Simulation summary

When ScRhCuZn (F-43m) is calculated with r²SCAN, the density of states N(E) averaged over approximately EF ± 0.2 eV is 0.549 states/eV per atom, the avg. Fermi velocity vF is 5.326 10⁵ m/s, the Drude ħω_p (rms average over x, y and z) is 5.798 eV and the direction-averaged ρλ is 8.786 10⁻¹⁶ Ω m².